First-principles data

r2SCAN predicts that Sc2BiSe (P63/mmc) has a theoretical density of 6.65 g/cm^3, an energy above the convex hull of competing phases of 28 meV per atom, a cohesion energy of 4.53 eV/atom and a density of states at the Fermi level of 0.64 per eV per atom.
LDA predicts that LaPtO (#63) has a theoretical density of 10.40 g/cm^3, an energy above the convex hull of competing phases of 305 meV per atom and a density of states at the Fermi level of 0.13 per eV per atom.
r2SCAN predicts that AgZn2InSe4 (#31) has a theoretical density of 5.50 g/cm^3 and a cohesion energy of 2.97 eV/atom.
r2SCAN+D4 gives CuTe2 (#164) a theoretical density of 7.58 g/cm^3, an energy above the convex hull of competing phases of 46 meV per atom and a density of states at the Fermi level of 0.50 per eV per atom.
Measurements on CuS (P63/mmc) find a cohesive energy of 670.2 kJ/mol (298.15 K, atomisation enthalpy at 298 K). Measurements on CuS (covellite, P63/mmc) find a density of 4.602 g/cm³ (calculated from unit cell). r2SCAN+rVV10 predicts that CuS (#216) (spin polarisation off) has a theoretical density of 4.67 g/cm^3, a cohesion energy of 3.88 eV/atom and a density of states at the Fermi level of 0.806 per eV per atom.
r2SCAN gives Cr2IrB6 (#63) a theoretical density of 8.00 g/cm^3, an energy above the convex hull of competing phases of 13 meV per atom, a cohesion energy of 5.99 eV/atom and a density of states at the Fermi level of 0.23 per eV per atom.
r2SCAN+rVV10 predicts that Te7S2 (#5) has a theoretical density of 5.57 g/cm^3, an energy above the convex hull of competing phases of 21 meV per atom and a cohesion energy of 2.61 eV/atom.
r2SCAN+rVV10 predicts that Mn6Al5Si6 (#107) has a theoretical density of 5.25 g/cm^3, an energy above the convex hull of competing phases of 50 meV per atom and a cohesion energy of 4.32 eV/atom.
r2SCAN predicts that AcTiO3 (#140) has a theoretical density of 8.35 g/cm^3, an energy above the convex hull of competing phases of -29 meV per atom, a cohesion energy of 6.86 eV/atom and a density of states at the Fermi level of 0.31 per eV per atom.
r2SCAN predicts that Cu4Mo5O17 (#2) has a theoretical density of 5.35 g/cm^3, an energy above the convex hull of competing phases of 1 meV per atom and a cohesion energy of 5.26 eV/atom.
r2SCAN predicts that CaMnSiS4 (I-4) has a theoretical density of 2.72 g/cm^3 and a cohesion energy of 4.43 eV/atom.
r2SCAN+rVV10 predicts that Rb2MgBr4 (#139) has a theoretical density of 3.66 g/cm^3, an energy above the convex hull of competing phases of 8 meV per atom and a cohesion energy of 3.21 eV/atom.
r2SCAN+rVV10 predicts that LuGeSe3 (#162) has a theoretical density of 6.10 g/cm^3, an energy above the convex hull of competing phases of 18 meV per atom and a cohesion energy of 4.52 eV/atom.
r2SCAN predicts that VFe9Co2Si4 (#65) has a theoretical density of 7.41 g/cm^3, an energy above the convex hull of competing phases of 32 meV per atom, a cohesion energy of 4.95 eV/atom and a density of states at the Fermi level of 0.62 per eV per atom.
r2SCAN predicts that Ag2MgSnTe4 (#82) has a theoretical density of 5.36 g/cm^3, an energy above the convex hull of competing phases of -1 meV per atom and a cohesion energy of 2.86 eV/atom.
r2SCAN+D4 gives Ge2SiAs (#166) a theoretical density of 4.57 g/cm^3 and an energy above the convex hull of competing phases of 60 meV per atom.
r2SCAN predicts that SrNi2Ge (#166) has a theoretical density of 6.06 g/cm^3, an energy above the convex hull of competing phases of 1 meV per atom, a cohesion energy of 4.16 eV/atom and a density of states at the Fermi level of 0.55 per eV per atom.
r2SCAN+rVV10 predicts that HfZrBr8 (P2) has a theoretical density of 4.73 g/cm^3 and a cohesion energy of 4.03 eV/atom.
r2SCAN+rVV10 gives Ga4GeSe4 (#82) a theoretical density of 5.11 g/cm^3, an energy above the convex hull of competing phases of 19 meV per atom and a cohesion energy of 3.58 eV/atom.
r2SCAN predicts that BaC6Te (#161) has a theoretical density of 3.49 g/cm^3, an energy above the convex hull of competing phases of 1538 meV per atom and a cohesion energy of 5.24 eV/atom.
r2SCAN gives HfTaSi (#129) a theoretical density of 12.11 g/cm^3, an energy above the convex hull of competing phases of 45 meV per atom, a cohesion energy of 7.03 eV/atom and a density of states at the Fermi level of 0.35 per eV per atom.
r2SCAN+rVV10 gives Ca5Y3Te8 (#123) a theoretical density of 5.05 g/cm^3, an energy above the convex hull of competing phases of 20 meV per atom, a cohesion energy of 4.53 eV/atom and a density of states at the Fermi level of 0.28 per eV per atom.
Experiment gives MnWO4 (P2/c) a density of 7 g/cm³ (huebnerite). r2SCAN+U gives huebnerite MnWO4 a theoretical density of 7.22 g/cm^3 and an energy above the convex hull of competing phases of -96 meV per atom.
r2SCAN+U gives Mg2ScTaO6 (R3) a theoretical density of 5.58 g/cm^3.
r2SCAN+rVV10 gives MgAl2As2Se (#44) a theoretical density of 3.57 g/cm^3, an energy above the convex hull of competing phases of 77 meV per atom and a cohesion energy of 3.84 eV/atom.
r2SCAN+rVV10 predicts that ordered Mg0.5Zn0.5SiP2 (#82) has a theoretical density of 2.83 g/cm^3, an energy above the convex hull of competing phases of 17 meV per atom and a cohesion energy of 3.85 eV/atom.
r2SCAN predicts that Mg5In6 (#12) has a theoretical density of 5.11 g/cm^3, an energy above the convex hull of competing phases of 22 meV per atom, a cohesion energy of 2.19 eV/atom and a density of states at the Fermi level of 0.38 per eV per atom.
r2SCAN gives ScTaNbO2N3 (Cmc21) a theoretical density of 6.28 g/cm^3, an energy above the convex hull of competing phases of 25 meV per atom and a cohesion energy of 6.95 eV/atom.
r2SCAN+rVV10 gives Ge4Te3Se (R-3m) a theoretical density of 5.71 g/cm^3, an energy above the convex hull of competing phases of 10 meV per atom and a cohesion energy of 3.41 eV/atom.
HSE06 predicts that CuBe22BSe24 (#111) has a theoretical density of 4.40 g/cm^3 and an energy above the convex hull of competing phases of 7 meV per atom.
r2SCAN+rVV10 gives Rb2BaSnTe4 (#121) a theoretical density of 4.98 g/cm^3, an energy above the convex hull of competing phases of 12 meV per atom and a cohesion energy of 3.32 eV/atom.
r2SCAN gives CsBaSb (P63/mmc) a theoretical density of 5.10 g/cm^3, an energy above the convex hull of competing phases of 25 meV per atom and a cohesion energy of 2.74 eV/atom.